Calculated properties

According to r²SCAN, ilmenite-type MnMgO3 has an E_form of -2.46 eV per atom.
According to HSE, BaGeO3 [P212121] has a theoretical band gap Eg of 5.49 eV.
At the r²SCAN level, CaMg2N2 [P-3m1] shows a BTE-calculated LTC along the a axis at 300 K using r2SCAN of 16.31 W/m·K, a lattice thermal conductivity along the b axis at 300 K (BTE, r2SCAN) of 16.31 W/m·K, a lattice thermal conductivity along [001] at 300 K obtained by solving the BTE with r2SCAN force constants of 12.80 W/m·K, a Λ at κ_cum/κL = 0.5 (r2SCAN phonon BTE, 300 K) of 25.6 nm, a lattice contribution to the thermal conductivity at 300 K (directional average, single isotope per element, r2SCAN + BTE) of 15.57 W/m·K and a 4ph scattering rate Γ_4ph normalised by the total rate for heat-carrying modes at 300 K (BTE with r2SCAN force constants) of 6.7 %.
At the r2SCAN+U level, SrCr3P4O14 [P2_1/c, no. 14] shows an elastic shear modulus of 38 GPa and a modulus of elasticity of 94 GPa.
At the r²SCAN level, hafnium digermanide [P6_222, no. 180] shows an elastic shear modulus of 95 GPa and a modulus of elasticity of 227 GPa.
According to HSE06 with independent particles, TiGeO4 [Cmmm, no. 65] (wavelength: 589) has an α at 589 nm based on the HSE06 electronic structure of 0 per μm, a HSE06 high-frequency dielectric constant in the independent-particle approximation of 4.55 and a HSE06 Abbe number of 24.9.
According to r2SCAN+rVV10, Ti3ON [Imm2, no. 44] has an atomic volume of 11.1 Å^3/atom.
At the HSEsol level, Ga2MgTe4 [I-4, no. 82] shows a theoretical direct band gap of 2.43 eV, a theoretical SOC-corrected band gap of 1.83 eV, a density of 5.08 g cm⁻³ and an energy above the convex hull of competing phases of -8 meV/atom.
At the r²SCAN level, SnTi2Si3 [C222_1, no. 20] shows an elastic shear modulus of 91 GPa and a modulus of elasticity of 220 GPa.
According to AMSET without the carriers' screening of phonons (r2SCAN's bands fitted to HSE06's, with spin-orbit coupling), wurtzite-derived Mg2SbN3 has a relative contribution of polar optical phonons to hole scattering in the pure crystal at 600 K of 76 %, a ratio of the maximum p-type power factor along the best axis to the worst-axis power factor at the same carrier concentration (AMSET, 600 K) of 4.2, a doping-optimised p-type AMSET power factor along the most favourable axis at 600 K of 7.5 μW/(cm K²), a σ (p = 10¹⁹ cm⁻³, 600 K, AMSET) of 8 S/cm and an AMSET-calculated mobility at 600 K for a hole concentration of 10¹⁹ cm⁻³ of 5 cm2/V·s.
According to r²SCAN, TiGe2O6 [C2/c, no. 15] has a density of 4.15 g cm⁻³, an energy above the convex hull of competing phases of 51 meV/atom and a cohesive energy (E_coh) of 5.55 eV per atom.
At the r2SCAN+U, with HSE06's ε∞ level, FeTi2O5 [Cmcm] shows a highest Γ-point phonon frequency including LO–TO splitting of 860 cm^-1 and a largest principal refractive index of 2.30.
According to a model fitted to full electron-phonon transport (PBEsol, on bands fitted to HSE06's), Al3ScN4 [Cm, no. 8] has an optimized power factor S²σ for electron doping (directional mean, model calibrated on full matrix elements) of 15 μW/(cm K²).
At the r2SCAN+U level, MoInO4 [Cmmm, no. 65] shows a MFP above which phonons contribute half of κL at 300 K from the Boltzmann transport equation with r²SCAN+U of 20.4 nm, a four-phonon contribution to the total scattering rate of heat-carrying phonons at 300 K (BTE, r2SCAN+U) of 9.3 % and a fraction of bulk lattice thermal conductivity retained at a grain size of 50 nm (300 K, r2SCAN+U) of 62.6 %.
At the r²SCAN level, SnMn2CdO6 (10-17) [R3, no. 146] (remark: may be polar) shows a surface formation energy of 1.02 J m⁻².
At the r2SCAN, for the best-conducting or the mean polarisation level, GaNi2Y4Ge4 [C2/m, no. 12] (remark: above a zero of ε1 at 0.72 eV that is too damped to count) shows a lowest plasmon energy (best-conducting or mean polarization) of 15.52 eV.
According to r²SCAN, WGe2 [I4/mmm] has an E_form of 0.13 eV per atom.
According to HSE06, with r2SCAN's spin-orbit correction, yttrium indium oxide [Ibca, no. 73] (wavelength: 193, thickness: 2000, diameter: 50, bias: 3, gap: HSE06, bands: semilocal) has a theoretical photodiode band gap of 3.62 eV.
At the r2SCAN+rVV10 level, Hg4Te2SeS [I-42m] shows an E_form of -0.17 eV per atom.
At the isotropic Eliashberg theory in r2SCAN level, Ga2Sc5O2 [Imma, no. 74] shows an isotropic Eliashberg Tc (r2SCAN, SOC-corrected where applicable) of 0.2 K.
According to r²SCAN, ScLaSi3 [Cmcm, no. 63] has a minimum over directions of the r2SCAN phonon-limited resistivity ρ at 300 K of 22.86 μΩ·cm, a ratio of the largest to the smallest principal resistivity calculated with r2SCAN of 2.82, a phonon-limited resistivity at 77 K from the Ziman formula (r2SCAN) of 4.25 μΩ·cm, a r2SCAN phonon-limited TCR at 300 K of 0.395 % per K, an electron transport lifetime τtr at 300 K (Drude model, r2SCAN) of 12.4 fs and a r2SCAN plasma frequency of 3.20 eV.
At the r²SCAN level, BaPd [Cmcm] shows an imaginary part of the interband dielectric function averaged over 800–2500 nm of 23.4, an average 700–1350 nm optical absorption per particle volume for a small spherical nanoparticle in water of 7.2 μm² per μm³ and an average 400–700 nm optical absorption per particle volume for a small spherical nanoparticle in water of 17.9 μm² per μm³.
According to r²SCAN, Zn4TeSe2S [R3m, no. 160] (temperature: 300) has a lattice thermal conductivity along [001] at 300 K obtained by solving the BTE with r2SCAN force constants of 8.72 W/m·K.
At the r²SCAN level, the (10-10) surface of LiBa3Ir2O9 [P63/mmc] shows an E_vac − EF of 3.17 eV.
At the r2SCAN+rVV10 level, Hf3C2O [C2/m, no. 12] shows a theoretical band gap Eg of 0.00 eV.
At the Boltzmann equation in the hybrid HSE06 level, MgPt3O6 [Cmmm] shows an off-diagonal fraction κOD/κL at 300 K from phonon Boltzmann transport at the HSE06 level of 0.57 %, a lattice thermal conductivity anisotropy ratio κ_max/κ_min at 300 K (BTE, HSE06) of 1.88, a smallest eigenvalue of κ_lat (HSE06, phonon BTE, T = 300 K) of 23.59 W/m·K, a mean phonon Γ/ω (HSE06, 300 K) of 0.9 % and a HSE06 lattice thermal conductivity κ_lat at 300 K, averaged over x, y and z of 33.83 W/m·K.
At the Boltzmann equation in r2SCAN level, wurtzite-derived cadmium germanium nitride shows a coherence fraction κC/(κP + κC) at 300 K from r2SCAN BTE calculations of 0.51 %, a max/min LTC anisotropy at 300 K (DFT-r2SCAN + BTE) of 1.17, a 300 K lattice thermal conductivity (LTC) in the lowest-κ direction from r2SCAN Boltzmann transport calculations of 23.39 W/m·K, an average phonon linewidth-to-frequency ratio at 300 K from the Boltzmann transport equation with r2SCAN of 0.74 % and a mean phonon thermal conductivity at 300 K calculated with the r2SCAN functional of 26.07 W/m·K.
At the r²SCAN level, InZn3Sr2 [Cm, no. 8] shows a ρph(300 K) along the most conductive axis of 34.80 μΩ·cm.
According to r²SCAN, Al3Fe14Dy2 [R3m, no. 160] has a density of 7.35 g cm⁻³, an energy above the convex hull of competing phases of 20 meV/atom and a DOS(EF) of 0.57 per eV per atom.
At the phonons at Γ and the response to a field (r2SCAN) level, BeMgGe2As4 [I-4, no. 82] (temperature: 900, bands: hse06, carriers: electrons, doping: 19) shows a low-frequency dielectric constant used as input to AMSET of 12.7 and an effective polar optical phonon energy ħω_po of 36 meV.
At the r²SCAN level, SnGaEu [P6_3/mmc, no. 194] shows an elastic shear modulus of 33 GPa and a modulus of elasticity of 79 GPa.
According to r²SCAN, BiTi3Te [P4/nmm, no. 129] (wavelength: 633, thickness: 10) has a minimum plasma energy over polarizations of 0.58 eV, a median-to-maximum ratio of the plasma frequencies along the three principal axes of 0.66, a reflectivity R(λ = 633 nm) of 48 %, a −ε′/ε″ (633 nm) of 0.00, a L* of 74 and a CIELAB red–green component of 1.